Computed values

| Crystal | Case | Functional | Remark | Substitutional energy [eV] |
|---|---|---|---|---|
| AcFBrI | chlorine on the fluorine site in a sheet, 1 in 9 | SOGGA | doubtful: it includes the strain energy of another functional's geometry | 3.1 |